DFT results

Ca4SnP [P4/mmm], Sn-site In (In_Sn), 1 of 4 replaced by HSE06 -> DOS near EF (about ±0.4 eV) 0.309 states/eV per atom
InAlTe3 (100) [P21/c], 12.4 Å thick by r2SCAN+D4 -> ionization potential 5.68 eV
Pt5NiAs [Pmmm], As-site Ge (Ge_As), 1 of 4 replaced by HSE06 -> DOS near EF (about ±0.4 eV) 0.376 states/eV per atom, total spin moment ms of the cell 0.000 Bohr magnetons, max. atomic spin moment ms 1.641 Bohr magnetons
Pt2In3Ga [Pn-3m] by r2SCAN -> excess enthalpy over a mechanical mixture of Fm-3m PtIn2 and Fm-3m PtGa2 45.06 meV per atom
Ti2Nb2CN3 (110) [P4mm], 8.7 Å thick by r2SCAN -> DOS near EF (about ±0.2 eV) 0.404 states/eV per atom
rhombohedral perovskite LaCuO3, La-site Ra (Ra_La), 12.5% Ra substitution by HSE06 (remark: doubtful) -> DOS near EF (about ±0.4 eV) 0.157 states/eV per atom
Mo6Ni7 [R-3m], (10-11) surface, 8.0 Å film by PET-OMat-S (machine-learned potential) -> surface energy σ 2.70 J/m²
Cr3Ir [Pm-3n], Ag substituting for Ir, 1 in 8 by SevenNet-0 (machine-learned potential) -> energy of substitution 2.03 eV
WRh3 [Pmmn] by PBEsol (remark: without LO-TO splitting) -> highest optical phonon frequency at Γ 254 cm-1
Hf5C4O [C2/m] by r2SCAN -> DOS near EF (about ±0.4 eV) 0.195 states/eV per atom
TiTe [P4/nmm], sheet, 1L by rVV10 -> ΔEf -0.50 eV per atom
BaSnO3 [Pnma] by r2SCAN -> ΔEf -2.32 eV per atom
Sr2ZnIn2 [C2/m], neutral Zn-site vacancy (V_Zn), 30-atom supercell, elemental reference states by r2SCAN -> formation energy 1.14 eV
SrMg2Y (110) [P4/mmm], 13.9 Å thick by HSE06 (remark: doubtful: it includes the strain energy of another functional's geometry) -> surface energy σ 0.73 J/m²
PtTeSe4 [C2/m], sheet, 2-layer-thick film by HSE06+D3(BJ) -> EA 4.85 eV
BaSrAgSb [F-43m], neutral Ba vacancy, 32-atom cell by BEEF-vdW -> theoretical largest energy gap near the Fermi level 0.322 eV, theoretical E_gap (HOMO-LUMO) 0.000 eV
Co [P6/mmm] by LDA -> orbital moment m_orb of the most strongly magnetic element 0.057 Bohr magnetons
vacancy-ordered double perovskite Rb2SnCl6 [Fm-3m], Sr substituting for Rb, 1 in 8 by PBEsol -> unit-cell parameter a 10.14 angstrom, relative change in volume per atom 1.548 %
HfZrAuAg [P4mm] by r2SCAN -> ΔEf -0.37 eV per atom
La4PdAg3 [Pmm2], neutral La vacancy (next to 6 Ag and 1 Pd), 32-atom cell by r2SCAN+SOC -> DOS near EF (about ±0.4 eV) 0.908 states/eV per atom
Mg2V3O8 (100) [C2/m], 4.9 Å thick by HISS -> theoretical Eg 3.68 eV
KGaPH [P3m1], P-site As (As_P), 11.1% As substitution by HSE06 -> unit-cell parameter a 3.941 angstrom, cell parameter along the c axis 6.053 angstrom, ⟨d⟩ from the doped site to its 3 NNs 2.470 angstrom, relative change in volume per atom 0.770 %
AuCu2Sn4 [R-3m] by HSE06 -> DOS near EF (about ±0.2 eV) 0.336 states/eV per atom
Hf5Ru4Ni [P4/mmm] by GAM (remark: doubtful: it includes the strain energy of another functional's geometry) -> ΔEf -0.65 eV per atom